Simulation summary

With DD-PBE0 on HSE06 geometries, we obtain for a missing titanium atom (v_Ti) in rutile (TiO2) (charge -1, spin 1/2, about C1 symmetry, nucleus: Ti with 6 O at 1.80 to 2.24 Å, 2.24 Å from the atom with the most spin) (remark: this charge is never the stable one; the state is in doubt) a ⁴⁷Ti isotropic hyperfine coupling constant of 0.41 MHz, an A_dip(⁴⁷Ti) (A∥ = A_iso + 2A_dip) of -0.46 MHz, a nuclear quadrupole coupling constant C_Q of ⁴⁷Ti of -38.9 MHz and an atomic spin population (Voronoi partitioning) of 0.001 electrons.

With HSE06 on r²SCAN geometries, we obtain for an O atom (bonded to 2 In and 1 Ga at 1.85 to 2.16 Å) in amorphous In-Ga oxide (In:Ga = 1:1) (defect-free, quenched sample 4) (remark: such values missed their lab check; a learned potential made the glass) a ¹⁷O quadrupole coupling C_Q (eQV_zz/h) of 5.45 MHz.

With a collision-limit estimate on CCSD(T)//PBE0-D3(BJ), we obtain for the gas-phase reaction Rh(acac)(C2H4)2 → Rh(C2H4)2 + acac (acac: acetylacetonato) (remark: not checked against measurements) a log10 of an upper bound on the high-pressure rate constant in s⁻¹ at 200 °C of -20.6, a log10 of an upper bound on the high-pressure rate constant in s⁻¹ at 300 °C of -13.3 and a log10 of an upper bound on the high-pressure rate constant in s⁻¹ at 400 °C of -8.1.

Calculations on β-Ga2O3 (space group C2/m) doped with 3.2×10²¹ cm⁻³ Nb (8.33% substitution on the Ga sublattice) (dopants: neutral and periodic, site neighbors: 6 O, lattice: undoped r2SCAN, site symmetry: m, SOC: off) with LAK on r²SCAN geometries (remark: not checked against measurements; dopant states pin the Fermi level, so the carrier count is an estimate) yield a magnetic moment per dopant atom of 1.9 μB, a site-projected magnetic moment of Nb of 1.46 μB and a magnetic moment on the atoms neighboring Nb of 0.05 μB.

With rev-vdW-DF2, we obtain for an ordered monolayer of the sulfonic acid C8H18O3S (R-SO3H → RSO3* + H*, R = octyl, H* on a surface anion) on (-111) face of bare monoclinic ZrO2 (Γ = 2.25 molecules nm⁻², 1/cell) (remark: not checked against measurements) a ΔE_rxn per molecule (vs uncoated surface + gas, negative if favourable) of -3.52 eV and a ΔE_rxn per unit area (vs uncoated surface + gas, negative if exothermic) of -7.9 eV/nm².

Calculations on a substrate-free film of 11 cation planes cut parallel to (210) from a halite-type MgO crystal (Fm-3m) (uncovered surfaces) with PBEsol on r²SCAN+rVV10 geometries (remark: not checked against measurements) yield a surface energy (mean of both faces) of 1.8 J/m2, an energy relative to the bulk rock salt (Fm-3m) phase of 389.2 meV per cation and an absolute electrostatic potential energy difference between the vacuum regions on either side of the slab of 0.00 eV.

With rev-vdW-DF2, we obtain for the reaction Rh(MeCp)(chd)* → Rh(cyclo[C(CH2)CHCHCHCH])(chd)* + H* on Rh(111) (chd: 1,3-cyclohexadiene) (remark: this method puts whole depositions too far uphill) a reaction energy for separately adsorbed reactants and products of -2.24 eV.

With RPBE//rev-vdW-DF2, we obtain for the reaction Al(CH3CH(CH2)CH3)2(Cp)* → Al(CH3CH(CH2)CH3)2* + (Cp)* on Al-terminated RuAl(100) (remark: this method puts whole depositions too far uphill) a reaction energy for separately adsorbed reactants and products of -0.23 eV.

Calculations on the gas-phase reaction Ga(OtBu)3 + H2O → Ga(OH)(OtBu)2 + tBuOH with PBE0-D3(BJ) (remark: not checked against measurements; the saddle lies below the separated products; the reactants first form a complex; the barrier from the reactants' complex may be much higher) yield a ΔH‡ (298 K), one step, relative to separated reactants of -39.2 kJ/mol and an entropy change from separated reactants to the transition state of one step (298 K, 1 bar) of -150 J/(mol K).

Calculations on a C atom (bonded to 3 H and N; one of 2 alike) of intact adsorbed SiMe3(NMe2) on F-terminated amorphous HfO2 (6.7 F nm⁻²) (at a coverage of 0.84/nm²) with HSE06 ΔSCF on r²SCAN+rVV10 geometries (remark: its lab check passed, but had no case like this; one small patch, and a learned potential made the glass; the surface is metastable, as it has a lower form) yield a C 1s BE (vs. E_vac of the adsorbate-free surface, one-point calibration to experiment) of 291.44 eV.

Calculations on the reaction MoCl5 → MoCl4* + Cl* at a full inhibitor layer of benzenethiol (bound by PhSH → C6H5* + S* + ½ H2; 2.0 per nm²), less one molecule per cell, on clean (110) surface of tungsten (cell footprint 1.48 nm²) with rev-vdW-DF2//r²SCAN+rVV10 (remark: not checked against measurements; from a constrained structure, not a true saddle) yield an E_TS relative to the separated reactants of -5.23 eV and a change in transition-state energy on inhibition, inhibited minus uninhibited, most favourable site on each surface of 0.90 eV.

Calculations on phenylphosphonic acid adsorbed on clean (100)-oriented TiN surface (cell footprint 1.16 nm²) with transition-state theory on optB88-vdW//r²SCAN+rVV10 (remark: not checked against measurements) yield an Arrhenius activation energy of molecular desorption at 250 °C of 1.86 eV, a log10 of the rate constant for non-dissociative desorption in s⁻¹ at 150 °C of -1.9, a log10 of the rate constant for non-dissociative desorption in s⁻¹ at 250 °C of 2.4, a log10 of the rate constant for non-dissociative desorption in s⁻¹ at 350 °C of 5.3 and a log10 of the rate constant for non-dissociative desorption in s⁻¹ at 450 °C of 7.3.

Calculations on Si-Si bond cleavage in Si(SiH3)F2-SiH3 (a cluster model of silicon) by HF in aqueous solution (1 further explicit water, etchant at 1 mol/L, direct path with no adduct) with r²SCAN-D4/SMD//B3LYP-D4 (remark: this method missed its lab check; the change with temperature is unreliable) yield a log10(k_Eyring/s⁻¹) per bond at 80 °C with 1 mol/L etchant of -4.0.

Calculations on the gas-phase reaction Ir(MeCp)(chd) + H2O → Ir(OH)(chd) + MeCpH (chd: 1,3-cyclohexadiene) with CCSD(T)//PBE0-D3(BJ) (remark: not checked against measurements) yield a 298 K reaction enthalpy of 191.2 kJ/mol.

Calculations on R3m InGaZnO4 with Zr substituted for 6.25% of the Ga atoms (7.7×10²⁰ cm⁻³) (host crystal with unmixed Ga and Zn layers at its undoped r2SCAN lattice constants, regularly spaced neutral dopants, without spin-orbit effects) with LAK on r²SCAN geometries (remark: the same calculation in HSE06 missed its lab check) yield a BM shift (undoped host, RBA, same electron density n) of 0.979 eV, a Drude effective mass of the dopant-free host with as many conduction electrons, modelled with rigid bands of 0.394 m_e and an unscreened plasma frequency ħω_p (rigid-band model of the undoped host, same electron density) of 1.64 eV.

Calculations on ZB AlN containing silicon dopants on 18.8% of cation sites and compensating cation vacancies at a site fraction of 6.25% (σ = 0, single SQS configuration, Al36Si9N48) with r²SCAN+rVV10 yield an effective CN of Al of 3.9, an average bond length of Al of 1.881 Å, an effective CN of Si of 3.8, an average bond length of Si of 1.754 Å, an effective CN of N of 3.6 and an average bond length of N of 1.848 Å.